{"formula": "RbKMgO2", "sg": "I4mm", "xc": "r²SCAN", "CBM effective mass [m0]": 0.48}
{"formula": "K2MgCl2I2", "sg": "I4/mmm", "xc": "r2SCAN+D4", "CBM effective mass [m0]": 0.45}
{"formula": "Lu4Se5S", "sg": "P-1", "xc": "PBEsol", "remark": "doubtful", "CBM effective mass [m0]": 0.37}
{"formula": "Cs2RbIrCl6", "sg": "Fm-3m", "xc": "PBEsol", "CBM effective mass [m0]": 0.70}
{"formula": "KPN2", "sg": "Fd-3m", "xc": "PBEsol", "CBM effective mass [m0]": 0.48}
{"formula": "Sr2BrCl3", "sg": "P-4m2", "xc": "PBEsol", "CBM effective mass [m0]": 0.35}
{"formula": "Ca3MgC6", "sg": "Pm", "xc": "PBEsol+D3(BJ)", "CBM effective mass [m0]": 0.81}
{"formula": "Pb3Ge3S2Se2Te2", "sg": "Cm", "xc": "HSE06", "CBM effective mass [m0]": 0.29}
{"formula": "GaAl4N5", "sg": "R3m", "xc": "WC", "CBM effective mass [m0]": 0.38}
{"formula": "RbMgBiBr6", "sg": "P312", "xc": "r²SCAN", "CBM effective mass [m0]": 1.08}
{"formula": "Y4AsN3", "sg": "Pm-3m", "xc": "HSE06", "remark": "doubtful: the gap is so narrow that the bands may be inverted", "CBM effective mass [m0]": 0.10}
{"formula": "K2YBiS4", "sg": "P2/m", "xc": "r2SCAN+D3(BJ)", "CBM effective mass [m0]": 0.42}
{"formula": "SrGeF", "sg": "R-3m", "xc": "PBEsol", "CBM effective mass [m0]": 0.08}
{"formula": "Ba2Sb2Se5", "sg": "P21/c", "xc": "TASK", "remark": "doubtful", "CBM effective mass [m0]": 0.78}
{"formula": "TiSiO4", "sg": "C2221", "xc": "PBEsol", "remark": "doubtful", "CBM effective mass [m0]": 3.60}
{"formula": "MgCdZn3Se5", "sg": "R3m", "xc": "r²SCAN", "CBM effective mass [m0]": 0.13}